Calculations on a surface O atom (bonded to Si, and to Si of the adsorbate; 0.4 Å below the adsorbate-free surface's top heavy atom) beside the adsorbed product of the step O-SiH(NMe2)2* → O-SiH2(NMe2)* + MeN=CH2 (earlier: SiH(NMe2)3 binds at O-H and loses NMe2 as HNMe2) on amorphous SiO2 bearing 4.1 OH groups per square nanometer (surface coverage 0.69 nm⁻²) with r²SCAN on r²SCAN+rVV10 geometries (remark: one small patch, and a learned potential made the glass; the surface is metastable, as it has a lower form; the product may have lower forms) yield a Bader charge on O in the ground state of -1.62 e and a Bader charge of O with the core hole (hole charge included) of -0.90 e.
With LAK on r²SCAN geometries, we obtain for a Zn atom (bonded to 4 O; 3.17 Å from the defect) at an O vacancy holding two H (charge 0; as two H on metals; the missing O was bonded to 2 In and 1 Zn; nearest metals In at 2.0 Å, In at 2.4 Å, Zn at 3.2 Å, Ga at 3.3 Å and Ga at 3.6 Å) in a-InGaZnO4 (remark: such values missed their lab check; a learned potential made the glass) a nuclear quadrupole coupling constant C_Q of ⁶⁷Zn of 36.2 MHz.
Calculations on tetragonal HfO2 (P42/nmc) (no applied stress or strain) with DFT (PBEsol) (remark: the same calculation in r2SCAN+rVV10 missed its lab check; functionals disagree widely) yield a direction-averaged clamped-strain static permittivity of 85.4, a minimum principal static dielectric constant (clamped, constant strain) of 17.9, an intermediate principal clamped static permittivity ε^S of 116.2 and a largest principal static dielectric constant at fixed strain of 122.2.